Simulation summary

Compound & Symmetry & System & Method & Remark & Result \\
\hline
ordered NbS$_{1.25}$Se$_{0.75}$ & P3m1 & (0001) biaxial strain, ε = +2% & GFN1-xTB (tight binding) & - & electronic DOS in a window of about ±0.4 eV centered on the Fermi energy 1.048 states/eV per atom; energy difference ΔE with respect to the unstrained lattice 4.981 meV/atom; avg. in-plane stress (+ = tension) 2.013 GPa \\
In4Al2As3Sb3 & Amm2 & at 3 GPa & AM05 & - & electronic DOS in a window of about ±0.4 eV centered on the Fermi energy 0.303 states/eV per atom \\
HfTi4Se10 & P-3m1 & +0.75% uniaxial strain along [1-100] & optB88-vdW & - & electronic DOS in a window of about ±0.4 eV centered on the Fermi energy 0.284 states/eV per atom \\
Mo$_{2}$NbS$_{8}$W & Pmm2 & at 6 GPa & LDA & doubtful & electronic DOS in a window of about ±0.4 eV centered on the Fermi energy 0.233 states/eV per atom \\
C$_{5}$GeSi$_{4}$Sn$_{2}$ & P3m1 & - & rev-vdW-DF2 & - & electronic DOS in a window of about ±0.4 eV centered on the Fermi energy 0.155 states/eV per atom \\
cubic CoSe$_{2}$ & Pa$\bar{3}$ & [111] axis strained uniaxially by +1% & r²SCAN & - & electronic DOS in a window of about ±0.4 eV centered on the Fermi energy 0.715 states/eV per atom \\
W3VS8 & Pmm2 & - & PBE+D3(BJ) & - & electronic DOS in a window of about ±0.4 eV centered on the Fermi energy 0.235 states/eV per atom \\
MnO$_{6}$Zn$_{5}$ & P3m1 & [11$\bar{2}$0] axis strained uniaxially by +3% & GGA-PBE & - & electronic DOS in a window of about ±0.4 eV centered on the Fermi energy 0.057 states/eV per atom; degree of spin polarisation around E$_{F}$ 65.43 %; maximum atom-resolved spin moment 4.321 μ_B; energy difference ΔE with respect to the unstrained lattice 3.534 meV/atom; uniaxial stress σ (positive in tension) 3.081 GPa \\